Calculated properties

SbSe2 (space group C2/m), compare: mixture
functional: DFT (LDA)
band gap calculated within the local density approximation: 0.34 eV